First-principles data

crystal; symmetry; functional; remark; heat of formation [eV/atom]
Ni4Cu5; I4/mmm, tetragonal; DFT-PBEsol; -; 0.0
LiBi; P63/mmc; DFT-PBEsol; -; -0.2
Li2BaGeO4; I-42m, tetragonal; DFT-PBEsol; -; -2.3
NpNi2; R-3m, rhombohedral; SCAN+rVV10; doubtful: it includes the strain energy of another functional's geometry; 0.0